Simulation summary

r2SCAN meta-GGA predicts that a SeSiY2(11-20) slab (R-3m) (12.1 Å thick film) has a density of states N(E) averaged over approximately EF ± 0.2 eV of 0.292 states/eV per atom.
rMS-RPBEl gives a GaSi3Ti2(010) slab (Amm2) (3.6 Å thick film) a density of states N(E) averaged over approximately EF ± 0.2 eV of 0.823 states/eV per atom.
GGA-PBEsol gives a CoCrV4(110) slab (P4/mmm) (4.1 Å thick film) a density of states N(E) averaged over approximately EF ± 0.2 eV of 1.714 states/eV per atom.
HSE03 gives an AlCr4(110) slab (I4/m) (9.0 Å thick film) a density of states N(E) averaged over approximately EF ± 0.2 eV of 0.379 states/eV per atom.
r2SCAN+rVV10 gives Co3Ni3W2 (R32) a density of states N(E) averaged over approximately EF ± 0.2 eV of 0.650 states/eV per atom.
GGA-PBEsol gives a (110) film of Cr3Pd2 (about 8 Å thick) a density of states N(E) averaged over approximately EF ± 0.2 eV of 0.934 states/eV per atom.
HSE06 hybrid DFT gives a BPd2(001) slab (Pnnm) (6.2 Å thick film) (remark: doubtful) a density of states N(E) averaged over approximately EF ± 0.2 eV of 0.305 states/eV per atom.
HSE06 hybrid DFT gives an AuBaIn3(100) slab (I4mm) (7.1 Å thick film) (remark: doubtful) a density of states N(E) averaged over approximately EF ± 0.2 eV of 0.428 states/eV per atom.
DFT-LDA predicts that BiSc5Te4 (Immm) has a density of states N(E) averaged over approximately EF ± 0.2 eV of 0.696 states/eV per atom.
r2SCAN meta-GGA gives an Al2Au5Zn2(010) slab (C2/m) (4.4 Å thick film) a density of states N(E) averaged over approximately EF ± 0.2 eV of 0.280 states/eV per atom.
rMS-RPBEl gives a Pd2W(100) slab (Immm) (4.1 Å thick film) (remark: doubtful) a density of states N(E) averaged over approximately EF ± 0.2 eV of 1.120 states/eV per atom.
GGA-PBEsol predicts that a BPtV(100) slab (Cmcm) (9.3 Å thick film) has a density of states N(E) averaged over approximately EF ± 0.2 eV of 0.704 states/eV per atom.
GGA-PBEsol predicts that AsGa3InSb3 (R3m) has a density of states N(E) averaged over approximately EF ± 0.2 eV of 0.062 states/eV per atom, a GH of 27.07 GPa, a Young's modulus (Voigt–Reuss–Hill average) of 69.06 GPa, an elastic stiffness coefficient c11 of 88.91 GPa, an elastic stiffness coefficient c12 of 33.98 GPa and an elastic stiffness coefficient c13 of 27.90 GPa.
DFT-LDA gives a (001) film of Fe2AgS3 (about 11 Å thick, with Te for the outermost S) a density of states N(E) averaged over approximately EF ± 0.2 eV of 0.822 states/eV per atom, a DOS spin polarization near EF of -9.45 % and a max. atomic spin moment ms of 2.084 μ_B.
r2SCAN meta-GGA predicts that a slab cut parallel to the (10-10) plane of AlTaTi (film thickness ~8 Å) has a density of states N(E) averaged over approximately EF ± 0.2 eV of 0.819 states/eV per atom.
r2SCAN meta-GGA predicts that a slab cut parallel to the (11-20) plane of As2Mg2Y (thickness t ≈ 11 Å (ordered-cell indices)) has a density of states N(E) averaged over approximately EF ± 0.2 eV of 0.450 states/eV per atom.
r2SCAN meta-GGA gives Co4Ti3V (P4/mmm) a density of states N(E) averaged over approximately EF ± 0.2 eV of 0.529 states/eV per atom, a DOS spin polarization near EF of 64.75 % and a max. atomic spin moment ms of 1.459 μ_B.
HISS gives a MoSi2-type AlAu2(101) slab (12.4 Å thick film) a density of states N(E) averaged over approximately EF ± 0.2 eV of 0.187 states/eV per atom.
r2SCAN meta-GGA predicts that a Nb3Rh7(100) slab (C2/m) (6.9 Å thick film) has a density of states N(E) averaged over approximately EF ± 0.2 eV of 0.718 states/eV per atom.
BEEF-vdW predicts that a PoZr(10-10) slab (P63/mmc) (13.0 Å thick film) has a density of states N(E) averaged over approximately EF ± 0.2 eV of 0.538 states/eV per atom.
HSE06 hybrid DFT predicts that an Ir8Pt(100) slab (I4/mmm) (12.2 Å thick film) has a density of states N(E) averaged over approximately EF ± 0.2 eV of 0.753 states/eV per atom.
rev-vdW-DF2 gives a MoPt2(100) slab (Immm) (5.5 Å thick film) a density of states N(E) averaged over approximately EF ± 0.2 eV of 0.532 states/eV per atom.
GGA-PBEsol gives the (100) surface of Ta3Mo (P21/m) (10.6 Å film) a density of states N(E) averaged over approximately EF ± 0.2 eV of 1.028 states/eV per atom.
r2SCAN meta-GGA gives the (100) surface of Ca3Cu2Al7 (C2/m) (9.0 Å film) a density of states N(E) averaged over approximately EF ± 0.2 eV of 0.417 states/eV per atom.
GGA-PBEsol gives a MoPdTa2(110) slab (P4/mmm) (4.6 Å thick film) a density of states N(E) averaged over approximately EF ± 0.2 eV of 0.956 states/eV per atom.
HSE06 hybrid DFT predicts that Ca2YAu2AgIn3 (Amm2) (remark: doubtful) has a density of states N(E) averaged over approximately EF ± 0.2 eV of 0.448 states/eV per atom.
HSE06 hybrid DFT gives a CoGaMn(110) slab (I4mm) (8.3 Å thick film) a density of states N(E) averaged over approximately EF ± 0.2 eV of 0.199 states/eV per atom, a DOS spin polarization near EF of 35.23 % and a max. atomic spin moment ms of 3.996 μ_B.
r2SCAN+rVV10 gives a GeNiZr(010) slab (Pnma) (7.7 Å thick film) a density of states N(E) averaged over approximately EF ± 0.2 eV of 0.774 states/eV per atom.
r2SCAN meta-GGA predicts that a B2RuTi2(100) slab (P4/mbm) (5.8 Å thick film) has a density of states N(E) averaged over approximately EF ± 0.2 eV of 0.710 states/eV per atom.
GGA-PBEsol gives a LaNiRhSi2(100) slab (I-4m2) (4.1 Å thick film) a density of states N(E) averaged over approximately EF ± 0.2 eV of 0.841 states/eV per atom.
TASK gives an AuNiTaTi(110) slab (P4mm) (6.7 Å thick film) a density of states N(E) averaged over approximately EF ± 0.2 eV of 0.718 states/eV per atom.
r2SCAN+SOC gives an IrRh2(001) slab (I41/amd) (17.1 Å thick film) a density of states N(E) averaged over approximately EF ± 0.2 eV of 1.277 states/eV per atom.